First-principles data

## SnZrO3 (R-3)
GW (G₀W₀@r²SCAN) results
calculated Eg^dir: 4.423 eV

## (110)-oriented KHSeO3 surface (P-1), 10.0 Å thick film
HISS results
calculated Eg^dir: 6.346 eV

## (11-20)-oriented Li2SrSe2 surface (P-3m1), 12.9 Å thick film
HSE12s results
calculated Eg^dir: 3.613 eV

## (11-20)-oriented TiSi2C3 surface (P3m1), 9.4 Å thick film
DFT (PBEsol) results
calculated Eg^dir: 0.850 eV

## RhAsS (P213), (001) surface, 14.4 Å film
MVS results
calculated Eg^dir: 0.574 eV

## (010)-oriented Hg3Zn2SeTe4 surface (Imm2), 8.9 Å thick film
DFT-LDA results
calculated Eg^dir: 0.772 eV

## YScCS (R3m)
HSE06 hybrid DFT results
calculated Eg^dir: 0.965 eV

## InAlO3 (R3c)
r2SCAN meta-GGA results
calculated Eg^dir: 3.138 eV